Calculated properties

With HSE, we obtain for tetragonal UOBr<sub>4</sub> (I4/m) a calculated direct gap E<sub>g</sub>^dir of 2.35 eV, a calculated E<sub>gap</sub> with SO coupling of 1.93 eV and a calculated E<sub>g</sub>^dir (with SOC) of 2.12 eV.
Calculations on monoclinic HfSc<sub>2</sub>MgN<sub>4</sub> (P2/m) with HSE yield a calculated direct gap E<sub>g</sub>^dir of 0.74 eV, a calculated E<sub>gap</sub> with SO coupling of 0.72 eV and a calculated E<sub>g</sub>^dir (with SOC) of 0.72 eV.
With HSE, we obtain for VRhAs (Pnma) a calculated direct gap E<sub>g</sub>^dir of 0.32 eV.
Calculations on Ca2MnO3 (P-3m1) with r2SCAN+U yield a calculated direct gap E<sub>g</sub>^dir of 3.43 eV.